Computed values

According to HSE06-D3(BJ)//r²SCAN+rVV10, the reaction O-H* + O-BF2* → (O)2BF* + HF (later ligand exchange; following O-H* + BF3 → O-BF2* + HF; the grafted B is bonded to one O and one OH of the surface) on a-SiO₂ at a surface coverage of 4.1 OH/nm² (cell area 1.45 nm²) (remark: r2SCAN+rVV10 missed its lab check on barriers; one patch of a glass that a learned potential made) has a reaction barrier of 1.10 eV and a reverse barrier from the adsorbed products of 0.60 eV.
According to HSE06-D3(BJ)//r²SCAN+rVV10 with a ωB97M-V cluster correction, the reaction GeH3SiH3(g) → GeH3* + SiH3* (dissociative adsorption) at the two atoms of one dimer (bare Ge and bare Ge) on otherwise H-saturated Ge(001)(2×1) (2.56 nm² supercell) (remark: r2SCAN+rVV10 missed its lab check on barriers) has a barrier height referenced to the adsorbed state of 0.52 eV, a relative energy of the transition state (zero = separated reactants) of -0.15 eV, a barrier for the reverse reaction of 2.14 eV and an overall activation energy, largest rise from any state to a later one of 0.52 eV.